Task: estimate the HSE06 on r2SCAN geometries result for an O atom (bonded to 3 In and 1 Zn; 3.62 Å from the defect) at an O vacancy (charge +2; the missing O was bonded to 1 In, 1 Ga and 1 Zn; nearest metals Ga at 2.1 Å, Zn at 2.1 Å, In at 2.3 Å, In at 3.7 Å and In at 3.8 Å) in amorphous In-Ga-Zn-O (In:Ga:Zn = 2:1:1) (remark: such values missed their lab check; a learned potential made the glass).
Answer: ¹⁷O NMR quadrupolar coupling parameter C_Q 3.23 MHz

Task: estimate the CCSD(T)//ωB97X-D3(BJ) result for the PO(OH)2 + H⁺ + 2e⁻ channel in the electron ionization of gas-phase H3PO3 (parent molecule: phosphonic acid) (remark: not checked against measurements).
Answer: E_th (thermochemical, 0 K) 17.58 eV

Q: What does HSE06 + Boltzmann transport with a constant mean free path give for B2 YCd (r²SCAN geometry) (remark: not checked against measurements)?
A: The orbital contribution to the transverse MR ratio (3-axis avg., B·λ = 100 T·nm) is 1.3 %, the orbital contribution to the transverse MR ratio (3-axis avg., B·λ = 1000 T·nm) is 23 %, the longitudinal orbital magnetoresistance Δρ/ρ at Bℓ = 100 T nm, averaged over three axes is 0.24 % and the longitudinal orbital magnetoresistance Δρ/ρ at Bℓ = 1000 T nm, averaged over three axes is 4.8 %.

Task: estimate the PBEsol result for Ti-vacancy-assisted migration of Ti-site Cr in C54 titanium disilicide (path: the lowest for long-range travel along one line) (remark: not checked against measurements).
Answer: diffusion barrier 4.01 eV

Q: What does PBEsol give for wurtzite AlN co-doped with Be (12.5% of cation sites) and Hf (12.5% of cation sites) (stress-free, Al36Be6Hf6N48 SQS supercell, one configuration) (remark: the same calculation in r2SCAN+rVV10 missed its lab check; linear only in small fields)?
A: The k_t^2 is 16.0 %.

Task: estimate the r2SCAN-D4/SMD//B3LYP-D4 result for the aqueous cleavage of the Si-C bond of Si(OH)3-C≡CH (a cluster model of a low-k film, as made or after a plasma) by HF2⁻ (extra explicit waters: 3, etchant: 1 M, mechanism: associative, path: alternative to the lowest found) (remark: this method missed its lab check).
Answer: overall free-energy barrier ΔG‡ (25 °C, largest climb from the reactants or any earlier minimum) 57.2 kJ mol⁻¹

Task: estimate the r2SCAN result for a defect pair of Ge replacing Si and a Si vacancy (Ge_Si–V_Si) in beta-silicon nitride (space group P6_3/m) (q = -2, N site (3 × Si, 1.73 Å)) (remark: such values missed their lab check).
Answer: initial-state N 1s core-level shift ΔE_B with respect to the perfect crystal for the atom at 3.1 Å from the defect centre -0.63 eV, average change in silicon 2p binding energy from its perfect-crystal value for 2 atoms 3.3 Å from the defect center (initial-state approximation) -1.90 eV, average change in nitrogen 1s binding energy from its perfect-crystal value for 2 atoms 3.4 Å from the defect center (initial-state approximation) -0.91 eV, average change in silicon 2p binding energy from its perfect-crystal value for 2 atoms 3.9 Å from the defect center (initial-state approximation) -0.54 eV, average change in silicon 2p binding energy from its perfect-crystal value for 2 atoms 4.3 Å from the defect center (initial-state approximation) -1.90 eV and initial-state N 1s core-level shift ΔE_B with respect to the perfect crystal for the atom at 4.8 Å from the defect centre -1.30 eV

Task: estimate the CCSD(T)//PBE0-D3(BJ) result for the gas-phase reaction Sc(MeCp)3 → Sc(cyclo[C(CH2)CHCHCHCH])(MeCp) + cyclo[C(CH3)CHCH2CHCH] (remark: not checked against measurements).
Answer: reaction enthalpy Δ_rH at T = 298 K 199.2 kJ mol⁻¹

Task: estimate the r2SCAN+rVV10 result for pinacolborane adsorbed on amorphous SiO2 surface bearing 4.1 OH groups per nm² (slab cell with a surface area of 1.45 nm²) (remark: one patch of a glass that a learned potential made; the slab has a lower form).
Answer: shift in the slab cell's dipole moment caused by adsorption (positive end towards vacuum counted as positive) -0.07 e Å, zero-point energy correction to the adsorption energy 0.05 eV and harmonic entropy change of adsorption, ΔS_ads(250 °C, 1 bar) -177 J/(mol K)

Q: What does ωB97M-V//ωB97X-D3(BJ) give for the gas-phase dissociation ZnCl(iPr-amd)⁺ → Zn(iPr-amd)⁺ + Cl (iPr-amd: N,N'-diisopropylacetamidinato) (remark: not checked against measurements)?
A: The energy change on dissociation at 0 K is 3.49 eV.

Task: estimate the r2SCAN+rVV10//rev-vdW-DF2 result for the reaction Ru(PF2)(PF3)2* → Ru(PF3)2* + PF2* on Ru(0001) (remark: the same calculation in rev-vdW-DF2 missed its lab check).
Answer: activation energy (E_a) relative to the adsorbed reactant state 0.62 eV

Q: What does LDA on r2SCAN+rVV10 geometries give for an isolated slab with 5 metal-atom layers built from bulk ferroelectric Pca21 ZrO2 in the (111) orientation (polarization along c, per 46 Å² cell: 1 H2O on each side, 1 H⁺ removed from the positive side and added to the negative side) (remark: not checked against measurements)?
A: The surface energy σ (mean of both faces, relative to the crystal and free H2O at 0 K) is 0.80 J/m2, the total energy referenced to the bulk monoclinic (P21/c) crystal and isolated H2O molecules at T = 0 K is 269.4 meV per cation, the relative energy of the parent bulk polymorph, referenced to bulk monoclinic P21/c is 40.1 meV per cation and the ΔE_ads per cell for H2O on the clean film (negative for exothermic adsorption) is -4.175 eV.

Q: What does ωB97M(2)//PBE0-D3(BJ) give for the gas-phase reaction [La(vinyl)3]2 → 2 La(vinyl)3 (remark: not checked against measurements)?
A: The reaction enthalpy for dissociation at 298 K is 202.9 kJ mol⁻¹.

Task: estimate the rev-vdW-DF2 with HSE06 band edges result for a Fe interstitial defect (Fe_i) in monoclinic GaAl7N8 (space group Cm) (ordered structure, atoms exchanged with the bulk elements) (remark: a lower state may be missing; not checked against measurements).
Answer: defect formation energy with E_F halfway between the VBM and CBM 5.97 eV and stable charge state q at midgap E_F 2 e

Q: What does r2SCAN+rVV10 give for the reaction Si-O + H2 → Si-H + H-O of one molecule with one Si-O bond in amorphous SiO2 network averaging 1/6 OH group per Si atom (model stoichiometry Si36O75H6) (single 1.63 Å bond picked for low TS energy, attacked Si 4-fold coordinated by O, leaving O 2-fold coordinated by Si, bond angle at that O 138°) (remark: barely checked against measurements; the glass is a bond-switching model; probably about 0.2 eV too low, to judge by coupled cluster on molecules)?
A: The TS energy (relative to the isolated molecule and bare glass) is 2.05 eV and the E_TS − E(lowest state of the molecule beside the bond) is 2.16 eV.

Q: What does ωB97M-V/SMD//B3LYP-D4 with 12 explicit outer waters give for the complexation equilibrium [InF(H2O)5]²⁺ + F⁻ ⇌ [InF2(H2O)4]⁺ + H2O in water (remark: this method missed its lab check; the method's mean absolute error on like measurements is 1.8 log units)?
A: The log10 K_assoc at T = 25 °C is 4.2 and the ΔG°_rxn(25 °C) is -24.2 kJ mol⁻¹.

Q: What does ωB97M-V//ωB97X-D3(BJ) give for gaseous Ga(allyl)Me (name: (allyl)(methyl)gallium) (remark: not checked against measurements)?
A: The vertical ionization potential is 6.89 eV, the adiabatic ionization energy (AIE) is 5.89 eV, the E(neutral) − E(anion) with both at the neutral equilibrium geometry is 0.85 eV, the adiabatic electron affinity (AEA) is 1.31 eV and the negative-ion vertical detachment energy is 1.63 eV.

Q: What does r2SCAN give for rhombohedral lithium tantalate (space group R3c) (structure type LiNbO3, shear plane (11-20), shear direction [1-100], other σ_ij = 0)?
A: The ρv² of the slowest elastic wave under 10.5% shear strain is 51.7 GPa and the ρv² of the slowest elastic wave under 14% shear strain is 30.9 GPa.

Q: What does r2SCAN+rVV10 give for the etch step (*Ge)2SiCl2 + HCl(g) → (*Ge)SiCl3 + *GeH (HCl breaking the Si-Ge back bond; once the site has reacted with 1 Cl2) on Cl/Si0.5Ge0.5(100)-(2×1) at a coverage of one Cl on each dimer atom (attack on the 2.37 Å bond of the Si with pre-reaction bonds to Cl (2.03, 2.09 Å) and Ge (2.37, 2.43 Å), in a cell of 1.22 nm²) (remark: includes the strain of a crowded layer; one random arrangement of the alloy; other bonds change too)?
A: The vibrational zero-point correction to ΔE‡ with respect to the pre-reaction adsorption complex is -0.07 eV, the transition-state ZPVE relative to that of the separated reactants is -0.05 eV and the ZPE correction to the reaction energy (separated reactants → product) is 0.03 eV.

Task: estimate the HSE06 on r2SCAN geometries result for an O atom (bonded to 2 In and 2 Zn; 3.58 Å from the defect) at an O vacancy (charge +2; the missing O was bonded to 4 In; nearest metals In at 2.3 Å, In at 2.3 Å, In at 2.3 Å, In at 2.5 Å and In at 3.3 Å) in amorphous indium zinc oxide with an atomic In:Zn ratio of 1:1 (remark: such values missed their lab check; a learned potential made the glass; the structure isn't a minimum in HSE06; includes a lasting rearrangement of the glass).
Answer: ¹⁷O NMR quadrupolar coupling parameter C_Q 3.27 MHz

Task: estimate the RPBE//rev-vdW-DF2 result for the reaction SiH2Cl* → SiHCl* + H* on Si-terminated ZrSi2(021) (axes c < a < b).
Answer: activation energy (E_a) relative to the adsorbed reactant state 0.64 eV

Q: What does ωB97X-D3(BJ) give for the gas-phase abstraction TiCpCl3 + SiH3 → TiCpCl2 + SiH3Cl?
A: The S(products) − S(reactants) at 298 K and 1 bar is 4.4 J/(mol K) and the ZPE contribution to the enthalpy of reaction is 7.0 kJ mol⁻¹.

Q: What does ωB97M-V//ωB97X-D3(BJ) give for gaseous HfCpMe (name: (cyclopentadienyl)(methyl)hafnium) (remark: spin-contaminated)?
A: The singlet-to-triplet electronic energy change is 0.27 eV.

Task: estimate the r2SCAN result for tetragonal (P42/nmc) Hf0.5Zr0.5O2 with Gd on 6.25% of the cation sites and F on 3.12% of the anion sites (stress-free, one quasi-random Hf15Zr15Gd2O62F2 cell) (remark: not checked against measurements; the tetragonal cell is distorted, and is tetragonal only on average).
Answer: mean electronic dielectric constant 4.78